## Bi4Se3Te3, sheet
PET-OMat-S+D3(BJ) (machine-learned potential) results
remark: without LO-TO splitting
highest-frequency Γ mode without LO–TO splitting: 172 cm^-1

## ordered InSe₀.₅S₀.₅, sheet
DFT (PBE) results
remark: without LO-TO splitting
highest-frequency Γ mode without LO–TO splitting: 262 cm^-1

## rhombohedral ordered ZrS₁.₇₅Se₀.₂₅ (R3m, #160)
PET-MAD-S 1.6 (machine-learned potential) results
remark: without LO-TO splitting
highest-frequency Γ mode without LO–TO splitting: 325 cm^-1

## hcp Cu (P6₃/mmc, #194)
PET-OMat-S (machine-learned potential) results
remark: without LO-TO splitting
highest-frequency Γ mode without LO–TO splitting: 245 cm^-1

## wurtzite BeS (P6₃mc, #186), under 10 GPa
DFT (PBE) results
remark: without LO-TO splitting
highest-frequency Γ mode without LO–TO splitting: 666 cm^-1

## hcp Fe (P6₃/mmc, #194), +1.5% equibiaxial strain in (0001), other strain components zero
MEAM (force field) results
remark: without LO-TO splitting
highest-frequency Γ mode without LO–TO splitting: 243 cm^-1

## Pd3Ta (I4/mmm), on the lattice of Pd3Cu
MACE-MPA-0 (machine-learned potential) results
remark: without LO-TO splitting
highest-frequency Γ mode without LO–TO splitting: 220 cm^-1

## Ga3AlP3Sb (Amm2)
GFN1-xTB (tight binding) results
remark: without LO-TO splitting
highest-frequency Γ mode without LO–TO splitting: 406 cm^-1

## cubic Co₃Fe (Pm-3m, #221)
PW91 results
remark: without LO-TO splitting
highest-frequency Γ mode without LO–TO splitting: 304 cm^-1

## tetragonal CNZr₂ (P4/mmm, #123), [100] axis strained by +2.25%, remaining dimensions unchanged
DFT (PBEsol) results
remark: without LO-TO splitting
highest-frequency Γ mode without LO–TO splitting: 520 cm^-1

## trigonal Al₆As₂PSb₃ (P3m1, #156), biaxial ε_∥ = +1.5%, (0001) plane
PET-OMat-S (machine-learned potential) results
remark: without LO-TO splitting
highest-frequency Γ mode without LO–TO splitting: 414 cm^-1

## hexagonal Ga₂V (P6₂22, #180)
MACE-MPA-0 (machine-learned potential) results
remark: without LO-TO splitting
highest-frequency Γ mode without LO–TO splitting: 228 cm^-1